Calculated properties

PBEsol run on BaAu3Ge, (100) film, about 12 Å thick (on the ordered crystal's own axes), with Zn for the outermost Au finished: density of states within about 0.2 eV of the Fermi level = 0.449 states/eV per atom
r2SCAN run on VPd in P4/nmm, tetragonal, (100) surface, 9.2 Å film (remark: doubtful: the cells may be in different spin or electronic states, so their differences needn't come from the stated change) finished: work function = 4.12 eV
r2SCAN run on Zr6CN2 in P-31m, trigonal, (10-10) surface, 4.9 Å film finished: mean distance to the nearest neighbour = 2.130 Å, distance between the film's outermost nuclei = 3.215 Å, shortest distance between two atoms = 2.072 Å
PBEsol run on In5Al2PAs6 in Imm2, neutral H interstitial, 28-atom cell (remark: doubtful) finished: net spin moment of the cell = 0.275 μB, largest spin moment on one atom = 0.011 μB
EAM (force field) run on TiTaW2 in Imm2, orthorhombic finished: volume = 16.8 Å³/atom
HSE06 run on titanite-type CaGe2O5 in C2/c, Cd substituting for Ca, 16.7% Cd finished: calculated widest gap near the Fermi level = 4.386 eV, calculated gap between filled and empty levels = 4.386 eV
vdW-DF3-opt2 run on kyanite (Al2SiO5), substitutional Ru on the Si site (RuSi) (site 1 of 2), 1 in 4 finished: calculated gap between filled and empty levels = 0.883 eV
PBEsol run on Ag2HgSnSSe3 in Cm, Au substituting for Hg, 1 in 4 finished: substitution energy = 0.87 eV
HSE06+D3(BJ) run on ZrMoS2Te2 in Cm, monoclinic, sheet, 1 layer (remark: doubtful: it includes the strain energy of another functional's geometry) finished: formation energy = -0.69 eV/atom
HSE06 run on NaBTiO4 in I-4, tetragonal finished: calculated widest gap near the Fermi level = 5.876 eV, calculated gap between filled and empty levels = 5.876 eV
PBEsol run on NaAg3ZrS4 in P-43m, cubic finished: static dielectric constant = 7.2
r2SCAN run on fergusonite lutetium orthoniobate in C2/c, monoclinic, substitutional Mn on the Lu site (MnLu), 1 in 4 (remark: doubtful) finished: calculated widest gap near the Fermi level = 1.230 eV
PBEsol run on Au4Cu in I4/m, tetragonal, (100) surface, 9.6 Å film finished: work function = 5.08 eV
SCAN run on HfGaAl in P4/nmm, tetragonal finished: density of states within about 0.4 eV of the Fermi level = 0.387 states/eV per atom
PET-MAD-S 1.6 (machine-learned potential) run on Hf4C2SbAs in P-6m2 finished: volume = 16.4 Å³/atom
r2SCAN run on Cd4Zn4S5Te3 in P3m1, Se substituting for S (site 5 of 5), 1 in 15 finished: calculated widest gap near the Fermi level = 0.203 eV, calculated gap between filled and empty levels = 0.203 eV
SevenNet-l3i5 (machine-learned potential) run on CdHg2ZnTe4 in R3m, rhombohedral, neutral vacant Te site (VTe) (next to 4 Hg), 32-atom cell, from the pure elements finished: formation energy = 1.08 eV
MACE-MPA-0+D3(BJ) (machine-learned potential) run on Sr4MgZnSb2As2 in Cm, monoclinic finished: transverse speed of sound in a polycrystal = 2.139 km/s, elastic Debye temperature = 229.8 K
PBEsol run on Ga2AlB3As6 in Cm, neutral B interstitial, 48-atom cell (remark: doubtful: it relaxed to a cell whose proportions differ from the given one's by over 8%) finished: net spin moment of the cell = 0.667 μB, largest spin moment on one atom = 0.089 μB
HSE06 run on TiW3 in Immm, (010) surface, 6.6 Å film finished: calculated band gap = 0.00 eV
rev-vdW-DF2 run on Hf2ZrNbS8 in P-3m1, trigonal, substitutional Sb on the S site (SbS) (site 1 of 4), 1 in 24 finished: density of states within about 0.4 eV of the Fermi level = 0.320 states/eV per atom
rVV10 run on SrTl2O2 in R-3m, rhombohedral, sheet, 1 layer finished: formation energy = -1.58 eV/atom
r2SCAN+D3(BJ)-ATM run on potassium tantalum oxide in Pm-3m, cubic, substitutional Mg on the K site (MgK), 1 in 8 (remark: doubtful: the cell's symmetry or starting geometry may have kept it from a lower structure) finished: substitution energy = 1.76 eV
r2SCAN run on Ti5Nb2 in C2/c, monoclinic, (001) surface, 10.7 Å film (remark: doubtful: the cells may differ in a second way, such as a distortion that only some of them made, so their differences needn't come from the stated change) finished: surface energy = 2.19 J/m2
HSE06 run on ZnGa4Al5 in P-1, triclinic, substitutional Sn on the Ga site (SnGa) (site 2 of 2), 1 in 20 finished: substitution energy = 0.62 eV
PBEsol run on LaOH in R-3m, rhombohedral, (11-20) surface, 4.0 Å film finished: calculated band gap = 3.19 eV
r2SCAN+rVV10 run on SrMg6Al2 in P4/mmm finished: density of states within about 0.4 eV of the Fermi level = 0.415 states/eV per atom
HISS run on HfZrInAl in P4mm finished: density of states within about 0.4 eV of the Fermi level = 0.510 states/eV per atom
rVV10 run on TiSSe in Cmc21, orthorhombic finished: calculated band gap = 0.00 eV
HLE17 run on Ga8Sn in I4/mmm, tetragonal, (110) surface, 12.3 Å film (remark: doubtful) finished: density of states within about 0.2 eV of the Fermi level = 0.373 states/eV per atom
TM run on FeAl6 in Cmcm, orthorhombic, substitutional As on the Al site (AsAl) (site 3 of 3), 1 in 24 (remark: doubtful: it includes the strain energy of another functional's geometry) finished: substitution energy = 0.87 eV
HSE12s run on BaH4O2Br2 in C2/c, monoclinic, (001) surface, 15.2 Å film finished: electron affinity = 1.64 eV